a rearranged form of hydroxylated hexagonal La2O3(0001), with OH, after adsorbing 6.7 HCl per nm², 1.20 nm² cell by r²SCAN+rVV10 (remark: a rebuilt layer, which a real surface needn't reach) → mean Bader charge before the modification (surface O bonded to 1 H of the added atoms) -1.37 e, mean Bader charge after the modification (surface O bonded to 1 H of the added atoms) -1.35 e, mean length of the intact back bonds to La before the modification (surface O bonded to 1 H of the added atoms) 2.452 Å, mean length of the intact back bonds to La after the modification (surface O bonded to 1 H of the added atoms) 2.579 Å
α-quartz SiO2(0001) with 9.7 geminal silanols per nm², after adsorbing 2.8 HF per nm², 1.44 nm² cell by r²SCAN+rVV10 → mean Bader charge before the modification (lifted surface O bonded to 1 H of the added atoms) -1.48 e, mean Bader charge after the modification (lifted surface O bonded to 1 H of the added atoms) -1.21 e
initially unpassivated tungsten (110) surface with oxygen adsorbed to an areal density of 21.2 atoms/nm², periodic surface cell, 0.85 nm² in area by r²SCAN+rVV10 (remark: a rebuilt layer, which a real surface needn't reach; this coverage is unstable against its neighbours, or a lower structure was missed) → mean Bader charge before the modification (surface W bonded to 3 O of the added atoms) -0.07 e, mean Bader charge after the modification (surface W bonded to 3 O of the added atoms) 0.98 e, mean length of the intact back bonds to W before the modification (surface W bonded to 3 O of the added atoms) 2.717 Å, mean length of the intact back bonds to W after the modification (surface W bonded to 3 O of the added atoms) 2.737 Å
hydroxylated rutile SnO2(110), with 4.7 terminal OH and 4.7 bridging OH per nm², after adsorbing 4.7 HCl per nm², periodic surface cell, 1.29 nm² in area by r²SCAN+rVV10 (remark: sensitive to the slab's thickness) → mean Bader charge before the modification (surface O bonded to 1 H of the added atoms) -1.24 e, mean Bader charge after the modification (surface O bonded to 1 H of the added atoms) -1.24 e
hydroxylated MgO(111) with 13.1 bridging OH/nm², plus 6.6 adsorbed HF/nm², periodic surface cell, 0.92 nm² in area by r²SCAN+rVV10 (remark: a rebuilt layer, which a real surface needn't reach) → mean Bader charge before the modification (surface Mg bonded to 1 F of the added atoms) 1.75 e, mean Bader charge after the modification (surface Mg bonded to 1 F of the added atoms) 1.75 e, mean length of the intact back bonds to O before the modification (surface Mg bonded to 1 F of the added atoms) 2.068 Å, mean length of the intact back bonds to O after the modification (surface Mg bonded to 1 F of the added atoms) 2.069 Å
initially bare Mo(110), after adsorbing 4.8 N per nm², 0.84 nm² cell by r²SCAN+rVV10 → mean Bader charge before the modification (surface Mo bonded to 1 N of the added atoms) -0.07 e, mean Bader charge after the modification (surface Mo bonded to 1 N of the added atoms) 0.30 e, mean length of the intact back bonds to Mo before the modification (surface Mo bonded to 1 N of the added atoms) 2.695 Å, mean length of the intact back bonds to Mo after the modification (surface Mo bonded to 1 N of the added atoms) 2.716 Å
initially bare wurtzite ZnO(10-10), after replacing 4.5 O per nm² by S, 1.34 nm² cell by r²SCAN+rVV10 → mean Bader charge before the modification (surface Zn bonded to 1 S of the added atoms) 1.26 e, mean Bader charge after the modification (surface Zn bonded to 1 S of the added atoms) 1.14 e, mean length of the intact back bonds to O before the modification (surface Zn bonded to 1 S of the added atoms) 1.943 Å, mean length of the intact back bonds to O after the modification (surface Zn bonded to 1 S of the added atoms) 1.941 Å
rearranged surface-fluorinated m-ZrO2(-111) slab bearing F, with a further 2 F substituted for each of 0.8 O atoms per nm², periodic surface cell, 1.33 nm² in area by r²SCAN+rVV10 (remark: a rebuilt layer, which a real surface needn't reach) → mean Bader charge before the modification (surface Zr bonded to 1 F of the added atoms) 2.76 e, mean Bader charge after the modification (surface Zr bonded to 1 F of the added atoms) 2.78 e, mean length of the intact back bonds to F, O before the modification (surface Zr bonded to 1 F of the added atoms) 2.167 Å, mean length of the intact back bonds to F, O after the modification (surface Zr bonded to 1 F of the added atoms) 2.165 Å
aminated monoclinic HfO2(001), with 3.8 bridging NH2 and 3.8 bridging OH per nm², after replacing 2.8 NH2 per nm² by Br, periodic surface cell, 1.05 nm² in area by r²SCAN+rVV10 (remark: the starting surface has a lower form) → mean Bader charge before the modification (surface Hf bonded to 1 Br of the added atoms) 2.66 e, mean Bader charge after the modification (surface Hf bonded to 1 Br of the added atoms) 2.64 e, mean length of the intact back bonds to O before the modification (surface Hf bonded to 1 Br of the added atoms) 2.086 Å, mean length of the intact back bonds to O after the modification (surface Hf bonded to 1 Br of the added atoms) 2.099 Å
β-Si3N4(0001) with 6.0 F and 6.0 NH per nm², after adsorbing 2.7 HF per nm², 1.50 nm² cell by r²SCAN+rVV10 (remark: a rebuilt layer, which a real surface needn't reach) → mean Bader charge before the modification (surface Si bonded to 1 F of the added atoms) 3.22 e, mean Bader charge after the modification (surface Si bonded to 1 F of the added atoms) 3.26 e, mean length of the intact back bonds to N before the modification (surface Si bonded to 1 F of the added atoms) 1.737 Å, mean length of the intact back bonds to N after the modification (surface Si bonded to 1 F of the added atoms) 1.719 Å
initially bare a-InGaZnO4 with 12.0 HBr adsorbed per nm², periodic surface cell, 1.16 nm² in area by r²SCAN+rVV10 (remark: a rebuilt layer, which a real surface needn't reach; one patch of a glass that a learned potential made) → mean Bader charge before the modification (surface Ga bonded to 1 Br of the added atoms) 1.91 e, mean Bader charge after the modification (surface Ga bonded to 1 Br of the added atoms) 1.86 e, mean length of the intact back bonds to O before the modification (surface Ga bonded to 1 Br of the added atoms) 1.874 Å, mean length of the intact back bonds to O after the modification (surface Ga bonded to 1 Br of the added atoms) 1.884 Å
initially bare rutile-phase TiO2(110) with O replaced by F (2 F per O) at an areal density of 7.8 O nm⁻², periodic surface cell, 1.15 nm² in area by r²SCAN+rVV10 (remark: a rebuilt layer, which a real surface needn't reach; sensitive to the slab's thickness) → mean Bader charge before the modification (surface Ti bonded to 2 F of the added atoms) 2.33 e, mean Bader charge after the modification (surface Ti bonded to 2 F of the added atoms) 2.37 e, mean length of the intact back bonds to O before the modification (surface Ti bonded to 2 F of the added atoms) 1.917 Å, mean length of the intact back bonds to O after the modification (surface Ti bonded to 2 F of the added atoms) 1.904 Å
AlN(10-10), with one F on each top Al and one H on each top N, after adsorbing 4.3 HF per nm², periodic surface cell, 0.93 nm² in area by r²SCAN+rVV10 (remark: a rebuilt layer, which a real surface needn't reach) → mean Bader charge before the modification (surface N bonded to 1 H of the added atoms) -2.50 e, mean Bader charge after the modification (surface N bonded to 1 H of the added atoms) -2.10 e, mean length of the intact back bonds to Al before the modification (surface N bonded to 1 H of the added atoms) 1.881 Å, mean length of the intact back bonds to Al after the modification (surface N bonded to 1 H of the added atoms) 1.887 Å
Cl-terminated Si(111) (one Cl per top Si atom) with 3.5 Cl per nm² additionally adsorbed, periodic surface cell, 1.15 nm² in area by r²SCAN+rVV10 (remark: a rebuilt layer, which a real surface needn't reach) → mean Bader charge before the modification (surface Si bonded to 1 Cl of the added atoms) -0.01 e, mean Bader charge after the modification (surface Si bonded to 1 Cl of the added atoms) 0.29 e, mean length of the intact back bonds to Si before the modification (surface Si bonded to 1 Cl of the added atoms) 2.354 Å, mean length of the intact back bonds to Si after the modification (surface Si bonded to 1 Cl of the added atoms) 2.330 Å
hydroxylated bixbyite In2O3(111), with 3.4 bridging OH per nm², after replacing 1.1 OH per nm² by Br, 1.78 nm² cell by r²SCAN+rVV10 → mean Bader charge before the modification (surface In bonded to 1 Br of the added atoms) 1.97 e, mean Bader charge after the modification (surface In bonded to 1 Br of the added atoms) 1.91 e, mean length of the intact back bonds to O before the modification (surface In bonded to 1 Br of the added atoms) 2.204 Å, mean length of the intact back bonds to O after the modification (surface In bonded to 1 Br of the added atoms) 2.186 Å
a rearranged form of amorphous Al2O3 with F, after adsorbing 1.8 HF per nm², 1.11 nm² cell by r²SCAN+rVV10 (remark: a rebuilt layer, which a real surface needn't reach; one patch of a glass that a learned potential made) → mean Bader charge before the modification (surface O bonded to 2 H of the added atoms) -1.71 e, mean Bader charge after the modification (surface O bonded to 2 H of the added atoms) -1.32 e, mean length of the intact back bonds to Al before the modification (surface O bonded to 2 H of the added atoms) 1.830 Å, mean length of the intact back bonds to Al after the modification (surface O bonded to 2 H of the added atoms) 1.938 Å
NiAl(110) slab, initially bare, with N surface coverage of 17.3 atoms per square nanometre, periodic surface cell, 0.92 nm² in area by r²SCAN+rVV10 (remark: a rebuilt layer, which a real surface needn't reach) → mean Bader charge before the modification (lifted surface Al bonded to 2 N of the added atoms) 1.51 e, mean Bader charge after the modification (lifted surface Al bonded to 2 N of the added atoms) 2.26 e, mean length of the intact back bonds to Ni before the modification (lifted surface Al bonded to 2 N of the added atoms) 2.481 Å, mean length of the intact back bonds to Ni after the modification (lifted surface Al bonded to 2 N of the added atoms) 2.646 Å
a rearranged form of bare β-Ga2O3(010), after adsorbing 10.2 HF per nm², 1.37 nm² cell by r²SCAN+rVV10 (remark: a rebuilt layer, which a real surface needn't reach) → mean Bader charge before the modification (surface Ga bonded to 1 F of the added atoms) 1.95 e, mean Bader charge after the modification (surface Ga bonded to 1 F of the added atoms) 2.04 e, mean length of the intact back bonds to O before the modification (surface Ga bonded to 1 F of the added atoms) 1.912 Å, mean length of the intact back bonds to O after the modification (surface Ga bonded to 1 F of the added atoms) 1.939 Å
InP(110) slab, initially bare, with F surface coverage of 2.7 atoms per square nanometre, periodic surface cell, 1.47 nm² in area by r²SCAN+rVV10 (remark: a rebuilt layer, which a real surface needn't reach) → mean Bader charge before the modification (surface In bonded to 1 F of the added atoms) 0.93 e, mean Bader charge after the modification (surface In bonded to 1 F of the added atoms) 1.17 e, mean length of the intact back bonds to P before the modification (surface In bonded to 1 F of the added atoms) 2.563 Å, mean length of the intact back bonds to P after the modification (surface In bonded to 1 F of the added atoms) 2.517 Å
initially unpassivated copper (110) surface with nitrogen adsorbed to an areal density of 16.7 atoms/nm², periodic surface cell, 0.72 nm² in area by r²SCAN+rVV10 (remark: a rebuilt layer, which a real surface needn't reach; the slab may be too thin) → mean Bader charge before the modification (lifted surface Cu bonded to 2 N of the added atoms) 0.00 e, mean Bader charge after the modification (lifted surface Cu bonded to 2 N of the added atoms) 0.57 e, mean length of the intact back bonds to Cu before the modification (lifted surface Cu bonded to 2 N of the added atoms) 2.504 Å, mean length of the intact back bonds to Cu after the modification (lifted surface Cu bonded to 2 N of the added atoms) 2.631 Å
initially unpassivated aluminum (110) surface with oxygen adsorbed to an areal density of 2.2 atoms/nm², periodic surface cell, 0.90 nm² in area by r²SCAN+rVV10 → mean Bader charge before the modification (surface Al bonded to 1 O of the added atoms) -0.07 e, mean Bader charge after the modification (surface Al bonded to 1 O of the added atoms) 0.61 e, mean length of the intact back bonds to Al before the modification (surface Al bonded to 1 O of the added atoms) 2.789 Å, mean length of the intact back bonds to Al after the modification (surface Al bonded to 1 O of the added atoms) 2.807 Å
MoS2 monolayer after replacement of 8.6 S/nm² with 2 O per S, periodic surface cell, 1.40 nm² in area by r²SCAN+rVV10 (remark: a rebuilt layer, which a real surface needn't reach) → mean Bader charge before the modification (surface S bonded to 4 O of the added atoms) -0.66 e, mean Bader charge after the modification (surface S bonded to 4 O of the added atoms) 3.86 e
initially bare CoSi2(111), ending in a Si-Co-Si trilayer, after adsorbing 16.4 H per nm², periodic surface cell, 1.10 nm² in area by r²SCAN+rVV10 → mean Bader charge before the modification (surface Si bonded to 1 H of the added atoms) 0.41 e, mean Bader charge after the modification (surface Si bonded to 1 H of the added atoms) 1.23 e, mean length of the intact back bonds to Co before the modification (surface Si bonded to 1 H of the added atoms) 2.264 Å, mean length of the intact back bonds to Co after the modification (surface Si bonded to 1 H of the added atoms) 2.300 Å
H-covered Ge(100) at 1.6 H atoms/nm², starting from the clean p(2×2) buckled-dimer surface, periodic surface cell, 1.28 nm² in area by r²SCAN+rVV10 → mean Bader charge before the modification (surface Ge bonded to 1 H of the added atoms) 0.07 e, mean Bader charge after the modification (surface Ge bonded to 1 H of the added atoms) 0.32 e, mean length of the intact back bonds to Ge before the modification (surface Ge bonded to 1 H of the added atoms) 2.500 Å, mean length of the intact back bonds to Ge after the modification (surface Ge bonded to 1 H of the added atoms) 2.470 Å